Computed values

Task: estimate the r2SCAN+U result for BaFe2(P2O7)F2 in Pmmn.
Answer: RMS atomic displacement (F, a axis, 298 K) 0.118 Å, rms displacement of F along the b axis at 298 K 0.113 Å and r.m.s. amplitude of thermal vibration of F along the c-axis at T = 298 K 0.113 Å

Task: estimate the r²SCAN result for Ca2ZrTiGe2O10 in P-1.
Answer: RMS atomic displacement (O, a axis, 298 K) 0.084 Å, rms displacement of O along the b axis at 298 K 0.084 Å and r.m.s. amplitude of thermal vibration of O along the c-axis at T = 298 K 0.091 Å

Task: estimate the r2SCAN+U result for Ba1 Ni1 O6 Te1 in P312.
Answer: r.m.s. amplitude of thermal vibration of Ba along the c-axis at T = 298 K 0.074 Å, 298 K rms displacement ⟨u_⊥c²⟩^(1/2) of barium atoms 0.097 Å, r.m.s. amplitude of thermal vibration of Ni along the c-axis at T = 298 K 0.075 Å, 298 K rms displacement ⟨u_⊥c²⟩^(1/2) of nickel atoms 0.061 Å, r.m.s. amplitude of thermal vibration of Te along the c-axis at T = 298 K 0.072 Å and 298 K rms displacement ⟨u_⊥c²⟩^(1/2) of tellurium atoms 0.060 Å

Q: What does r²SCAN give for moskvinite-(Y) (KNa<sub>2</sub>YSi<sub>6</sub>O<sub>15</sub>)?
A: The RMS atomic displacement (Y, a axis, 298 K) is 0.069 Å, the rms displacement of Y along the b axis at 298 K is 0.072 Å, the r.m.s. amplitude of thermal vibration of Y along the c-axis at T = 298 K is 0.071 Å, the RMS atomic displacement (Si, a axis, 298 K) is 0.080 Å, the rms displacement of Si along the b axis at 298 K is 0.076 Å and the r.m.s. amplitude of thermal vibration of Si along the c-axis at T = 298 K is 0.078 Å.

Task: estimate the r2SCAN+U result for FeH2P2O7 in C2/c.
Answer: RMS atomic displacement (Fe, a axis, 298 K) 0.085 Å, rms displacement of Fe along the b axis at 298 K 0.079 Å, r.m.s. amplitude of thermal vibration of Fe along the c-axis at T = 298 K 0.090 Å, RMS atomic displacement (H, a axis, 298 K) 0.158 Å, rms displacement of H along the b axis at 298 K 0.130 Å and r.m.s. amplitude of thermal vibration of H along the c-axis at T = 298 K 0.151 Å

Q: What does r²SCAN give for copper disulphide in Pnnm?
A: The RMS atomic displacement (Cu, a axis, 298 K) is 0.108 Å, the rms displacement of Cu along the b axis at 298 K is 0.110 Å, the r.m.s. amplitude of thermal vibration of Cu along the c-axis at T = 298 K is 0.107 Å, the RMS atomic displacement (S, a axis, 298 K) is 0.088 Å, the rms displacement of S along the b axis at 298 K is 0.089 Å and the r.m.s. amplitude of thermal vibration of S along the c-axis at T = 298 K is 0.104 Å.

Task: estimate the r2SCAN+rVV10 result for K3BS3 in P21/c.
Answer: RMS atomic displacement (S, a axis, 298 K) 0.152 Å, rms displacement of S along the b axis at 298 K 0.148 Å and r.m.s. amplitude of thermal vibration of S along the c-axis at T = 298 K 0.139 Å

Q: What does r²SCAN give for CuRhGeS4 in Imma?
A: The RMS atomic displacement (Ge, a axis, 298 K) is 0.074 Å, the rms displacement of Ge along the b axis at 298 K is 0.085 Å, the r.m.s. amplitude of thermal vibration of Ge along the c-axis at T = 298 K is 0.070 Å, the RMS atomic displacement (S, a axis, 298 K) is 0.072 Å, the rms displacement of S along the b axis at 298 K is 0.070 Å and the r.m.s. amplitude of thermal vibration of S along the c-axis at T = 298 K is 0.069 Å.